First-principles data

1. niobium vanadium silicide Nb2VSi6 (space group C222), (001)-oriented surface, 19.5 Å thick film: DFT (r2SCAN) (remark: doubtful: it includes the strain energy of another functional's geometry) E_surf 2.27 J m⁻²
2. tantalum vanadium carbide Ta2VC3 (space group P-3m1), (10-10)-oriented surface, 5.4 Å thick film: revPBE (remark: doubtful: it includes the strain energy of another functional's geometry) E_surf 3.19 J m⁻²
3. lanthanum palladium germanide LaPd2Ge2 (space group I4/mmm), (100)-oriented surface, 6.5 Å thick film: DFT (PBE) (remark: doubtful: it includes the strain energy of another functional's geometry) E_surf 1.19 J m⁻²
4. B3BiAsSb(11-20) surface (space group P3m1), 3.7 Å thick film: DFT (PBEsol) E_surf 0.88 J m⁻²
5. Zn2AsBr(11-20) surface (space group R3m), 4.0 Å thick film: DFT (LDA) E_surf 0.29 J m⁻²
6. hafnium zirconate(100) surface (space group Pmmn), 5.3 Å thick film: MACE-MPA-0 (machine-learned potential) E_surf 1.55 J m⁻²
7. NbWTi2O8 (space group Immm), (001) surface, 3.4 Å film: DFT (r2SCAN) E_surf 1.13 J m⁻²
8. GeSiO4 (space group P-421m), (100) surface, 6.5 Å film: PET-OMat-S+D3(BJ) (machine-learned potential) E_surf 1.29 J m⁻²
9. calcium aluminum germanide CaAl2Ge2 (space group P-3m1), (11-20)-oriented surface, 6.3 Å thick film: PBEsol+D3(BJ) (remark: doubtful: it includes the strain energy of another functional's geometry) E_surf 1.26 J m⁻²
10. Co-Pd compound Co3Pd (space group Imm2), (100)-oriented surface, 5.1 Å thick film: DFT (PBEsol) E_surf 2.50 J m⁻²
11. β-tritin tetranitride(0001) surface, 5.2 Å thick film: DFT (PBEsol) (remark: doubtful: it includes the strain energy of another functional's geometry) E_surf 1.72 J m⁻²
12. gamma-molybdenum monocarbide(11-20) surface, 4.4 Å thick film: DFT (PBE) E_surf 3.36 J m⁻²
13. lanthanum aluminium oxide(100) surface (space group I4/mcm), 8.1 Å thick film: DFT (PBE) E_surf 1.16 J m⁻²
14. HfSi (space group P63/mmc), (10-10) surface, 9.7 Å film: DFT (PBEsol) (remark: doubtful: it includes the strain energy of another functional's geometry) E_surf 1.50 J m⁻²
15. tantalum niobium nitride TaNbN (space group P3m1), (11-20)-oriented surface, 4.6 Å thick film: PW91 (remark: doubtful: it includes the strain energy of another functional's geometry) E_surf 2.74 J m⁻²
16. platinum nickel germanide PtNiGe2 (space group P2_1/m), (010)-oriented surface, 3.6 Å thick film: SevenNet-0 (machine-learned potential) E_surf 0.87 J m⁻²
17. B2 PdCu(110) surface, 12.8 Å thick film: WC (remark: doubtful: it includes the strain energy of another functional's geometry) E_surf 1.72 J m⁻²
18. PdAu (space group Pm-3m), (110) surface, 6.8 Å film: rev-vdW-DF2 (remark: doubtful: it includes the strain energy of another functional's geometry) E_surf 1.49 J m⁻²
19. Heusler ScCu2In(110) surface (space group Fm-3m), 4.5 Å thick film: DFT (PBE) (remark: doubtful: it includes the strain energy of another functional's geometry) E_surf 1.24 J m⁻²
20. pyrite-type NiS2 (space group Pa-3), (001) surface, 5.5 Å film: PET-OMat-S (machine-learned potential) E_surf 0.21 J m⁻²
21. cobalt nickel silicide CoNiSi4 (space group R-3m), (11-20)-oriented surface, 7.5 Å thick film: revPBE (remark: doubtful: it includes the strain energy of another functional's geometry) E_surf 1.26 J m⁻²
22. manganese distannide(101) surface (space group I4/mcm), 10.3 Å thick film: DFT (PBE) (remark: doubtful: it includes the strain energy of another functional's geometry) E_surf 0.57 J m⁻²
23. Mg-Bi compound Mg2Bi (space group Amm2), (010)-oriented surface, 5.3 Å thick film: DFT (PBEsol) E_surf 0.59 J m⁻²
24. rock-salt zirconium(IV) carbide(110) surface (space group Fm-3m), 8.3 Å thick film: DFT (PBE) (remark: doubtful: it includes the strain energy of another functional's geometry) E_surf 3.26 J m⁻²; vs measured: ZrC (Fm-3m): mean surface energy 0.9 J/m²
25. Ba2Bi2O2Se3(010) surface (space group C2/m), 8.3 Å thick film: SevenNet-l3i5 (machine-learned potential) E_surf 0.39 J m⁻²
26. zirconium titanium nitride ZrTiN2 (space group Pmmn), (010)-oriented surface, 4.4 Å thick film: SevenNet-0 (machine-learned potential) E_surf 1.26 J m⁻²
27. InGa2P2As(100) surface (space group Imm2), 4.0 Å thick film: BLYP (remark: doubtful: it includes the strain energy of another functional's geometry) E_surf 0.35 J m⁻²
28. δ′-dititanium nitride(110) surface (space group I4_1/amd), 5.8 Å thick film: DFT (PBEsol) E_surf 3.00 J m⁻²
29. lithium zirconium nitride(10-11) surface (space group P-3m1), 10.0 Å thick film: PET-OMAD-S (machine-learned potential) E_surf 2.27 J m⁻²
30. Co-Cu compound CoCu (space group C2/m), (100)-oriented surface, 12.3 Å thick film: PET-OMat-S (machine-learned potential) E_surf 1.63 J m⁻²
31. MnP-type nickel monosilicide(100) surface (space group Pnma), 10.3 Å thick film: PET-OMat-S (machine-learned potential) E_surf 1.97 J m⁻²
32. platinum silicide Pt2Si3 (space group P6_3/mmc), (0001)-oriented surface, 12.1 Å thick film: DFT (PBE) E_surf 1.10 J m⁻²